Computed values

Formula; Space group; Case; Method; Remark; Result
CaTiF5; Immm; -; HSE06; not the ground state; computed band gap 3.38 eV
CdZn3Se4; P-4m2; -; PBEsol+U; -; volume 23.8 Å³ per atom
Ru8Co; I4/mmm; -; PET-OMat-S (machine-learned potential); -; volume 13.9 Å³ per atom
Co2NiAg; P21/m; -; vdW-DF-cx; -; "density of states within about 0.2 eV of the Fermi level 1.083 states/eV per atom; spin polarisation near the Fermi level -69.80 %; largest spin moment on one atom 1.626 μB"
Hf4Co3Au; Pm; -; r2SCAN; -; formation energy -0.31 eV per atom
Cr4Cd2CAs; P-3m1; -; PET-OMat-S (machine-learned potential); "not the ground state; doubtful: it relaxed to a cell whose proportions differ from the given one's by over 8%"; "shear modulus (Hill average) 45.92 GPa; Young's modulus (Hill average) 111.6 GPa; elastic constant C11 121.7 GPa; elastic constant C12 31.11 GPa; elastic constant C13 38.78 GPa; elastic constant C33 128.6 GPa"
Ca4Pt4AlCd; Pmmm; -; r2SCAN; -; "lattice constant a 4.293 Å; lattice constant b 5.800 Å; lattice constant c 8.789 Å; density 8.196 g/cm³; mean distance to the nearest neighbour 2.791 Å"
Ti4TaAl5; P4/mmm; -; PET-OMat-S (machine-learned potential); -; volume 16.3 Å³ per atom
AuIn2; I4/mcm; -; PBEsol; -; density of states within about 0.2 eV of the Fermi level 0.384 states/eV per atom
FeMnNi3; Cmcm; -; PBEsol; doubtful: the run may have ended in a false, metastable or unconverged electronic or spin state; volume 11.1 Å³ per atom
cubic Hf3N4; I-43d; -2.4% uniaxial strain along [111]; HSE06; -; electron effective mass 0.39 electron masses
YGa2AlN4; I-4; -; SevenNet-l3i5 (machine-learned potential); -; formation energy -0.88 eV per atom